Simulation summary

1. Al4GeO8 (C2/m), (001) surface, 22.8 Å film: HSE06@PBE E_vac − E_CBM 3.9 eV
2. SiGe (P1), neutral Ge vacancy (site 4 of 4), 32-atom cell, Si-rich: MACE-MPA-0 (machine-learned potential) formation energy E_f 2.5 eV
3. Ni2AsI (P-6m2, No. 187), (11-20) face, slab thickness = 7.5 Å: PBEsol (remark: doubtful: it includes the strain energy of another functional's geometry) specific surface energy 0.4 J m⁻²
4. CaZrS3 (Pnma, No. 62): PBEsol lattice constant a 8.162 Å, unit-cell edge length b 3.698 Å, unit-cell edge length c 13.87 Å, density 3.609 g/cc, average nearest-neighbor distance 2.571 Å, average distance d_avg from Zr to the 6 nearest atoms 2.549 Å
5. BiSbSeTe2 (R3m, No. 160), 2D form, layer count 2: PBE+D3(BJ) cleavage energy Ecl 0.5 J m⁻²
6. Zn5SSe2Te2 (Cm): Stillinger-Weber (force field) G_VRH 33.63 GPa, polycrystalline Young's modulus (Hill) 88.78 GPa, Poisson's ratio (Hill) 0.320, longitudinal sound velocity vl (polycrystalline) 4.931 km/s, aggregate shear-wave velocity VS 2.536 km/s, ΘD (elastic) 291.0 K
7. ordered Cd0.6Zn0.1Hg0.3Se0.2Te0.8 (C2, No. 5): Stillinger-Weber (force field) B0 46 GPa
8. InAlSb2 (Cm), (010) surface, 8.6 Å film: PBE (remark: doubtful) DOS near EF (about ±0.2 eV) 0.322 states/eV per atom